First-principles data

DFT-r2SCAN predicts that TaW4Al6 (Amm2) (remark: doubtful: the cell and its end members may not have kept one structure) has an energy of mixing ΔE_mix (reference states: Ta5Al6 and W5Al6, both in space group Cmmm) of -2.286 meV/atom.